Simulation summary

- oxygen-vacancy–hydrogen complex near the interface of an amorphous Al₂O₃ film on amorphous SiO₂, 1.2 Å into the amorphous Al2O3 from interface 2: HISS (remark: one site in one model; the passivant doesn't stay bonded at the defect; includes a wider rearrangement of the stack; an unsure charge correction; the same calculation in HSE06 missed its lab check) ε(+3/+1) − E_VBM, a-Al₂O₃ 2.99 eV